Computed values

| Formula | Symmetry | System | Theory | Result |
|---|---|---|---|---|
| Na3CoNiO4 | Cmcm | - | DFT (r2SCAN) | largest local magnetic moment (spin contribution) 1.620 Bohr magnetons |
| lead hafnium niobium oxide Pb2HfNbO6 | P4/mmm | - | DFT (LDA) | unit-cell parameter a 4.040 angstrom; length of lattice vector c 8.079 angstrom; ρ 9.846 g/cc; avg. NN distance rNN 2.172 angstrom |
| niobium molybdenum sulfide NbMoS4 | - | 2D sheet | DFT (LDA) | formation energy per atom -1.16 eV atom⁻¹ |
| tin magnesium oxide Sn5MgO6 | P4mm | P = 4 GPa | PET-MAD-S 1.6+D3(BJ) (machine-learned potential) | V/N 15.5 Å^3/atom |